Computed values

| formula | method | Ni²⁺ ³A_2 → ³T_2 transition energy [eV] | Ni²⁺ ³T_1(F) absorption band energy [eV] | Ni²⁺ ³T_1(P) band position [eV] |
|---|---|---|---|---|
| ilmenite ZnSnO₃ | NEVPT2 | 0.88 | 1.50 | 3.15 |